[LAK on r2SCAN geometries] amorphous InGaZnO4 cooled from the melt at 3 K/ps, In atom (bonded to 7 O; to 6 O without the defect; 3.65 Å from the defect) at an O vacancy (charge 0; the missing O was bonded to 2 Ga and 1 Zn; nearest metals Ga at 1.4 Å, Zn at 1.4 Å, Ga at 2.1 Å, Zn at 3.5 Å and Zn at 3.6 Å) (remark: such values missed their lab check, which had only other elements; a learned potential made the glass): ¹¹⁵In quadrupole coupling C_Q (eQV_zz/h) = -71 MHz